Q: What does PBEsol, harmonic give for YbRhH3 (Pm-3m) (element: Rh)?
A: The one-dimensional root mean square displacement of rhodium atoms at 0 K (PBEsol) is 0.0363 Å and the one-dimensional root mean square displacement of rhodium atoms at 298 K (PBEsol) is 0.075 Å.